Al on Zr's site next to C on O's site in monoclinic ZrO2 in P21/c (charge 0, spin 1/2, on the O site with 3 Zr at a mean 2.09 Å, about C1 symmetry, nucleus: Zr with 7 O at 2.03 to 2.34 Å, 3.31 Å from the atom with the most spin) was studied in r2SCAN on HSE06 geometries (remark: this charge is never the stable one), where its e²qQ/h (⁹¹Zr) equals 28.8 MHz and its Voronoi atomic spin population ρ equals 0.013 electrons.